First-principles data

Formula, Symmetry, Case, Functional, "S (900 K, doping 1e+18 cm⁻³) [uV/K]", "S (900 K, doping 1e+19 cm⁻³) [uV/K]", "S (900 K, doping 1e+20 cm⁻³) [uV/K]", "S (900 K, doping 1e+21 cm⁻³) [uV/K]"
NaSi, "C2/c, No. 15", electrons, HSE06+SOC, -698, -500, -305, -131
SrSi7P10, "P1, No. 1", electrons, HSE06+SOC, -624, -428, -243, -96